First-principles data

According to PBEsol on r²SCAN geometries, Cr on Ir's site at the top of the slip by 1/6[11-2] on (111) in Ir (Fm-3m) (remark: not checked against measurements; this method finds another magnetic state) has a segregation energy at the site closest to the fault plane (negative = bound) of 0.117 eV and a minimum segregation energy among sites near the fault, negative if attractive of -0.118 eV.
According to RPBE on r²SCAN geometries, Mg on Nb's site at the top of the slip by 1/2[1-11] on (110) in Nb (Im-3m) (remark: not checked against measurements) has a segregation energy at the site closest to the fault plane (negative = bound) of -0.080 eV.
At the r²SCAN (VASP) level, selenium on a phosphorus site at a coherent twin boundary (CTB) on (111) in cubic InP (No. 216) (a rotation twin, charge +1) (remark: not checked against measurements; uncertain by about 0.005 eV from the potential step across the fault) shows a dopant segregation energy at the site closest to the fault plane, taken from the side of the polar fault with the lower dopant energy, negative values meaning segregation is favored of -0.009 eV.
At the r2SCAN meta-GGA level, beryllium on an indium site at an antiphase domain boundary lying on (110) in cubic InAs (No. 216) (after sliding sideways from the ideal structure, charge -1) (remark: not checked against measurements; the reference site may not be converged) shows a segregation energy at the site closest to the fault plane (negative = bound) of 0.111 eV and a minimum segregation energy among sites near the fault, negative if attractive of 0.041 eV.